Computed values

At the RPBE//rev-vdW-DF2 level, CH3CHCHC(ads) → CH2CHCHC(ads) + H(ads) on IrAl(110) with mixed Al/Ir termination shows a reaction barrier measured from the adsorbed reactant of 0.51 eV.
At the optB88-vdW//rev-vdW-DF2 level, the reaction AlCpCl2* → AlCpCl* + Cl* on Al-terminated RuAl(100) (remark: the same calculation in rev-vdW-DF2 missed its lab check; the top lies below the separated reactants or products) shows a reaction barrier measured from the adsorbed reactant of 0.42 eV and a transition-state energy referenced to the vapor-phase reactant of -2.16 eV.
According to optB88-vdW//rev-vdW-DF2, the reaction Mo(N(CH3)2)(NH2)* → Mo(N(CH3)2)(NH)* + H* on Mo/N-terminated β-Mo2N(001) (remark: the same calculation in rev-vdW-DF2 missed its lab check) has a reaction barrier measured from the adsorbed reactant of 1.28 eV.
According to r2SCAN+rVV10//rev-vdW-DF2, SiBr3I(a) → SiBr3(a) + I(a) on the Si-terminated (10-12) face of NbSi2 (remark: the same calculation in rev-vdW-DF2 missed its lab check) has a reaction barrier measured from the adsorbed reactant of 0.24 eV and a transition-state energy referenced to the vapor-phase reactant of -0.42 eV.
According to rev-vdW-DF2, the reaction RuCp2* → Ru(Cp)* + (Cp)* on Ru(10-15) precovered with 1.8 (Cp) per nm² (1.69 nm² cell) (remark: this method missed its lab check on clean surfaces' barriers; the barrier may be too high, as the path starts above the reactants' lowest state) has a reaction barrier measured from the adsorbed reactant of 0.63 eV and a transition-state energy referenced to the vapor-phase reactant of -1.47 eV.
At the optB88-vdW//rev-vdW-DF2 level, the reaction TiCpCl3* → Ti(cyclo[CCHCHCHCH])Cl3* + H* on Si-terminated C54-TiSi2(111) precovered with 8.8 Cl per nm² (1.36 nm² surface supercell) (remark: the same calculation in rev-vdW-DF2 missed its lab check on clean surfaces' barriers; the surface itself rearranges; the layer rearranges into a lower form than its reference; the barrier may be too high, as the path starts above the reactants' lowest state; counts from the reactant's rearranged layer; the top may be too high, as its layer is in a higher form than the reactant's; the search may have missed a lower arrangement of the layer; may include a further rebuilding of the surface) shows a reaction barrier measured from the adsorbed reactant of 2.59 eV.
According to optB88-vdW//rev-vdW-DF2, the formation of CH3C(O)CHC(CH2)O* and H* from acac* on the Rh(211) slab (acac: acetylacetonate) (remark: the same calculation in rev-vdW-DF2 missed its lab check) has a reaction barrier measured from the adsorbed reactant of 0.68 eV.
At the rev-vdW-DF2 level, the reaction CH3CH(CH3)CH3* → CH3CH(CH2)CH3* + H* on Al-terminated θ-CuAl2(001) (remark: this method missed its lab check) shows a reaction barrier measured from the adsorbed reactant of 1.46 eV and a transition-state energy referenced to the vapor-phase reactant of 1.11 eV.